Formula	Space group	System	Method	Remark	Result
B2 RuAl	Pm-3m, no. 221	vacant Al site	r²SCAN	not checked against measurements	relaxation volume -4.5 Å³; difference in total spin moment between the defective and perfect supercells, M(defect) − M(perfect) 5.3 μB; slope of the defect formation energy versus biaxial strain in the (001) plane (tensile positive) 67 meV/%; ∂E_form/∂ε for [100] uniaxial loading with free lateral relaxation, tensile strain positive 23 meV/%
diamond cubic Si	Fd-3m	interstitial F next to interstitial F, in its lowest form at each charge	r²SCAN	the pair may not be bound	relaxation volume for q = +2, E_F at the VBM 25.8 Å³; defect relaxation volume in charge state +2 at E_F = E_CBM 20.1 Å³; minimum dE_f/dε over defect orientations for biaxial tensile strain in the (001) plane, q = +2, E_F at the VBM -198 meV/%; max. slope of formation energy vs. (001) biaxial tensile strain across orientational variants of the defect, q = +2, E_F = VBM -195 meV/%; rate of change of the formation energy with uniaxial-stress tensile strain along [110], q = +2, Fermi energy at the valence band edge, lowest value over orientations -167 meV/%; maximum strain derivative of the defect formation energy over orientations, uniaxial tension along [110], charge state +2, Fermi level at the VBM -16 meV/%
NiSi2	Fm-3m, no. 225	Sb replacing Ni	RPBE	not checked against measurements	relaxation volume 28.5 Å³; slope of the defect formation energy versus biaxial strain in the (001) plane (tensile positive) -142 meV/%; ∂E_form/∂ε for [100] uniaxial loading with free lateral relaxation, tensile strain positive -42 meV/%
CoSi2	Fm-3m	Al on Si's site	r²SCAN	-	ΔV_rel, 192-site supercell 3.3 Å³; separation between the defect atom and its nearest Co neighbour 2.37 Å; Bader charge on the Al point-defect atom 2.20 e